DFT results

MgBeTe2 (I-42d) by derived from diffusion Monte Carlo on cohesion (with LDA's fixed nodes) and from the RPA on formation and cohesion (on r2SCAN's orbitals) -> RPA underbinding in the cohesive energy 0.19 eV per atom